Computed values

ordered In<sub>0.2</sub>Al<sub>0.8</sub>P<sub>0.8</sub>As<sub>0.2</sub> (I-4)
functional: r2SCAN
calculated energy gap: 1.98 eV

ordered Fr<sub>4</sub>Zr<sub>0.5</sub>Ti<sub>0.5</sub>Te<sub>4</sub> (Amm2)
functional: r2SCAN50
calculated energy gap: 4.71 eV

As<sub>2</sub>S<sub>2</sub>Se (R-3m), (0001) in-plane biaxial strain of -0.75%
functional: HSE06+D3
calculated energy gap: 1.33 eV
measured: unstrained As2S2Se (amorphous): optical gap = 1.79 eV (298 K, photon energy where absorption coefficient is about 8 cm-1, optical transmission)

ordered Ga<sub>0.8</sub>Al<sub>0.2</sub>P (I-4m2), pressure: 1.5 GPa
functional: HSE06
calculated energy gap: 2.25 eV

PbGeSi<sub>4</sub>N<sub>8</sub> (I-4), applied [100]–[001] shear of +1.5%
functional: v2-sregTM
calculated energy gap: 2.17 eV

V<sub>4</sub>CrSe<sub>4</sub> (I4/m), keeping the V<sub>4</sub>CrTe<sub>4</sub> lattice
functional: PBEsol+DMFT
calculated energy gap: 0.30 eV

BiSb<sub>3</sub>S<sub>3</sub> (R-3m), (0001) in-plane biaxial strain of -2%
functional: r2SCAN+D3(BJ)
calculated energy gap: 0.00 eV

CaGa<sub>2</sub>Bi<sub>2</sub> (P6<sub>3</sub>/mmc)
functional: LDA
calculated energy gap: 0.00 eV

Rh<sub>6</sub>SnPb (Cm)
functional: AM05
calculated energy gap: 0.00 eV

ordered Cs<sub>0.5</sub>Rb<sub>0.5</sub>ZnSb<sub>0.5</sub>P<sub>0.5</sub> (P-3m1)
functional: HSEsol
calculated energy gap: 0.43 eV

Y4Ir3Au (P4/mmm), at 3 GPa
functional: HSE06
calculated energy gap: 0.00 eV

As<sub>2</sub>O<sub>2</sub>Te (I4/mmm)
functional: HSE06
calculated energy gap: 0.00 eV

Ruddlesden–Popper Sr<sub>4</sub>Cr<sub>3</sub>O<sub>10</sub>, (001) in-plane biaxial strain of +1.6%
functional: HSE06
remark: not the ground state
calculated energy gap: 0.00 eV

Y<sub>8</sub>C<sub>2</sub>BiPb<sub>3</sub> (Amm2), biaxially strained by +1.6% in the (001) plane, cell otherwise fixed
functional: HSE06
calculated energy gap: 0.00 eV

TaCu5 (C2/m)
functional: SOGGA
calculated energy gap: 0.00 eV

TiPtS<sub>4</sub> (P-3m1)
functional: HSE06+D3
calculated energy gap: 0.88 eV